Computed values

TaPd2Cu (P4/mmm)
functional: r2SCAN
ΔHf: -0.25 eV/atom

Ta6CN5 (Amm2)
functional: PBEsol
ΔHf: -1.21 eV/atom

Sc2IrNi2Pt (C2/m)
functional: LDA
ΔHf: -0.79 eV/atom

ordered GeTe0.75Se0.25 (Pm-3m)
functional: rev-vdW-DF2
ΔHf: -0.10 eV/atom

Ta2Mo3S5Se5 (Cm)
functional: HSE06+D3(BJ)
remark: doubtful: it includes the strain energy of another functional's geometry
ΔHf: -0.96 eV/atom

MgLaGa2Al (I-4m2)
functional: r2SCAN+SOC
remark: doubtful: it includes the strain energy of another functional's geometry
ΔHf: -0.56 eV/atom

TaVFe (P4/nbm)
functional: MACE-MPA-0 (machine-learned potential)
ΔHf: -0.07 eV/atom

BaPdBiSb (Cmcm)
functional: PET-OMat-S (machine-learned potential)
ΔHf: -0.71 eV/atom

La4InGa3 (R-3m)
functional: r2SCAN
ΔHf: -0.62 eV/atom

PtAu (P63/mmc)
functional: LDA
remark: doubtful: it includes the strain energy of another functional's geometry
ΔHf: 0.07 eV/atom

HfNbCN (P4mm)
functional: HSE06
ΔHf: -1.16 eV/atom

cubic La2O3 (Ia-3)
functional: HSE06
remark: doubtful: it includes the strain energy of another functional's geometry
ΔHf: -3.61 eV/atom
observed: La2O3 (P-3m1): formation enthalpy = -428.5 kcal/mol (298 K)